crystal	space group	system	theory	remark	magnetic moment per atom [μB per atom]
As2VZr	P6_3mc, hexagonal	-	AM05	not the ground state	0.35
ZrIrCoAl	F-43m	+1.2% biaxial strain in the (001) plane	GGA-PBEsol	-	0.25
NdScSi	I4/mmm, tetragonal	-	HSE06	-	1.34
CoRh2Ir	I-4m2	-	AM05	-	0.55
MnTe4Ti	P-3m1, trigonal	P = 2 GPa	HSE06	-	0.52
Ag10CoNi	I4/mmm, tetragonal	-	PBEsol+SOC	-	0.16
AlMnSi	P4_2/mmc, tetragonal	-	AM05	-	0.31
AlFe8Ga2Zn	P-1, triclinic	-	BEEF-vdW	-	1.52
CoFeGaV	F-43m, cubic	(001)-plane biaxial strain: +1.6%, cell clamped out of plane	SCAN	doubtful	0.28
Ba2LaO6Ru	R-3, rhombohedral	uniaxially strained by +2% along [11-20], zero transverse strain	GGA-PBEsol	not the ground state	0.30
AgBr4CoCu	I-4, tetragonal	ε_[110] = +3%, uniaxial	LDA+U	-	0.43
C2NVZr2	I4/mmm, tetragonal	in the unit cell of Zr2TaC2N	GGA-PBEsol	-	0.04